Pca2_1 HfO2 (101) slab in vacuum (8 cation layers), polarization along c, H2O adsorbed on both sides, 5 per side per 36 Å² surface cell | r2SCAN+rVV10 (remark: not checked against measurements; it may have no barrier to the lower form; some molecules are loosely bound and turn easily; sensitive to the arrangement of H; only metastable; the k-mesh can miss a band edge) | surface ionization energy at the positive end of the polarization: 4.99 eV | ionization potential (IP) of the negative polar face: 8.01 eV | Eea (positively polarised face): 1.70 eV | electron affinity E_vac − EC on the side with negative bound polarization charge: 4.72 eV | computed electronic band gap (counting any surface states): 3.3 eV
t-Hf0.5Zr0.5O2 (101) slab in vacuum (P42/nmc, 5 cation layers), orientation given for a 3.6 Å × 3.6 Å × 5.2 Å cell, alternating hafnium and zirconium planes, 1×2 lateral cell, bare surfaces | r2SCAN+rVV10 (remark: the same calculation in HSE06 missed its lab check; the k-mesh can miss a band edge) | bulk-referenced ionization potential on the side with the higher vacuum level: 7.60 eV | IP (bulk VBM, lower-vacuum-level side): 7.57 eV